DFT results

[HSE06] Cu2CdTiS4 (space group I-42m, no. 121), -0.5% strain applied along the [100] axis: calculated min. direct gap = 1.845 eV
[HSE06] β-plumbic oxide (space group P4_2/mnm, no. 136), -1.5% strain applied along the [100] axis: calculated min. direct gap = 0.493 eV, strain energy = 0.622 meV atom⁻¹, σ_uniaxial (tensile > 0) = -0.991 GPa
[DD-RSH-CAM] MgSiO3 (space group R32), at 6 GPa: calculated min. direct gap = 9.768 eV; vs observed: MgSiO3 (enstatite, Pbca) at ambient pressure: band gap 8.8 eV (300 K, normal-incidence specular reflectance)
[r²SCAN-L] RbLiCdO2 (space group C2/m, no. 12), (001)-plane biaxial strain: +3%, cell clamped out of plane: calculated min. direct gap = 1.408 eV
[HSE06] ScZnAsO (space group R-3m), on the lattice of YZnAsO: calculated min. direct gap = 0.967 eV
[HSE06] GaAl4N2P3 (space group I-4m2, no. 119): calculated min. direct gap = 0.574 eV
[PBEsol+D3(BJ)] Rb3Li2I5 (space group Immm): calculated min. direct gap = 3.908 eV
[GW (G0W0@r²SCAN)] Be2Cd3STe4 (space group R3m, no. 160): calculated min. direct gap = 1.480 eV